Calculated properties

amorphous Zr–Nb (78 at.% Zr and 22 at.% Nb)
functional: r²SCAN
remark: a learned potential made the glass
mass per unit volume: 6.85 g cm⁻³

amorphous In59Hf24Si17 oxide
functional: r2SCAN+rVV10
remark: a learned potential made the glass
Born effective charge averaged over Hf atoms: 4.83 e
Born effective charge averaged over In atoms: 3.28 e
Born effective charge averaged over O atoms: -2.15 e
Born effective charge averaged over Si atoms: 3.34 e

amorphous Si0.62B0.31Al0.07Ox
functional: r2SCAN+rVV10
remark: a learned potential made the glass
electronic contribution to the dielectric constant: 2.17
total static dielectric constant: 3.88

amorphous Si57Sc24La19 oxynitride with 27% N
functional: r²SCAN
remark: a learned potential made the glass
energy of formation: -2.717 eV per atom